Computed values

1. cubic MgCu₂Zn in Fm-3m: r²SCAN R(450 nm) 54 %, R(550 nm) 47 %, R(633 nm) 84 %, R(650 nm) 87 %
2. tetragonal La₂Ir₃AgGe₄ in P-4m2: r²SCAN R(450 nm) 39 %, R(550 nm) 45 %, R(633 nm) 51 %, R(650 nm) 52 %
3. La3Cu3Ga in Cmcm: r²SCAN R(450 nm) 54 %, R(550 nm) 63 %, R(633 nm) 63 %, R(650 nm) 63 %
4. rhombohedral PdSe₂ (palladium diselenide) in R-3m: r²SCAN+rVV10 R(450 nm) 57 %, R(550 nm) 55 %, R(633 nm) 53 %, R(650 nm) 53 %
5. Ca3Au2 in R-3: r²SCAN R(450 nm) 66 %, R(550 nm) 71 %, R(633 nm) 71 %, R(650 nm) 71 %
6. V2Cr3 in I4/mmm: r²SCAN R(450 nm) 56 %, R(550 nm) 56 %, R(633 nm) 53 %, R(650 nm) 52 %
7. hexagonal CaNbGe₃ in P6₃/mmc: r²SCAN R(450 nm) 49 %, R(550 nm) 48 %, R(633 nm) 52 %, R(650 nm) 52 %
8. Mg4Pt2Ga3 in C2/m: r²SCAN R(450 nm) 56 %, R(550 nm) 63 %, R(633 nm) 64 %, R(650 nm) 64 %
9. MgIr4B4 in P42/n: r²SCAN R(450 nm) 43 %, R(550 nm) 42 %, R(633 nm) 43 %, R(650 nm) 44 %
10. rhombohedral Ba₂Pt₆GaSi in R-3m: r²SCAN R(450 nm) 52 %, R(550 nm) 49 %, R(633 nm) 51 %, R(650 nm) 51 %
11. tetragonal PtAu₄ in I4/m: r²SCAN R(450 nm) 53 %, R(550 nm) 55 %, R(633 nm) 56 %, R(650 nm) 57 %
12. tetragonal Mg₃ZnIn₁₂ in P4/mmm: r²SCAN R(450 nm) 91 %, R(550 nm) 92 %, R(633 nm) 92 %, R(650 nm) 91 %